crystal	space group	case	theory	result
FeTa2Te6	C2/m	no spin	r2SCAN+rVV10	average volume per atom 26.0 Å³ per atom
P₃Sc₂Y₂Zr	Imm2	-	r2SCAN+rVV10	magnetization M 0.00 μ_B/atom
Si5O6N4H4	I-4	-	HSE06	theoretical band gap E_g 5.60 eV
Cu7PdO6	C2/m	-	r2SCAN+U	crystal density 6.28 g/cm3
IrLi₅MgNi₂O₁₀Sc	C2	-	r2SCAN	highest magnetic moment on any atom 1.47 μ_B; magnetization 0.00 T; energy of the lowest non-ferromagnetic order relative to the ferromagnetic state -102 meV per magnetic atom
Ag₂InZn	Cmcm	-	r2SCAN+rVV10	formation energy from the elements -0.03 eV atom⁻¹
NiCr3O6	Pc	-	r2SCAN+U	average volume per atom 9.6 Å³ per atom
RbBa5Nb2Te10	I422	u: 5.4, double counting: fixed, bands: pbesol, kelvin: 600	PBEsol+DMFT at 600 K with U = 5.4 eV and a fixed double counting	spectral weight on magnetic ions normalised to the total at the poorer edge of the DMFT energy gap, assigned 0 if there is no gap or a broad band sets it 0.00 %